Computed values

* Ga2F3 (C2/m): AM05 computed minimum vertical band gap 2.767 eV
* BaAu (#221): HSE (remark: doubtful: it includes the strain energy of another functional's geometry) heat of formation -0.67 eV/atom
* Co6Mn5Fe (#12): GGA-PBEsol (remark: doubtful) N(E) within ~0.4 eV of EF 1.478 states/eV per atom, spin polarization around the Fermi energy 6.02 %, largest atomic spin magnetic moment 1.555 μ_B
* Zr3TaCr8 (R3m): HSE average volume per atom 14.4 Å³/atom
* Ti3Se5 (#15): WC heat of formation -1.18 eV/atom
* CrPd4Au3 (#139), spins ferromagnetic: WC net spin moment 0.42 Bohr magnetons per atom
* O1-nickel(IV) oxide, -0.8% uniaxial strain along [1-100]: DFT-LDA (remark: doubtful: it relaxed to a cell whose proportions differ from the given one's by over 8%) CBM effective mass 0.72 m₀
* Ti3MoRu3Co (#99), +2% biaxial strain in the (100) plane: HSE net spin moment 0.31 Bohr magnetons per atom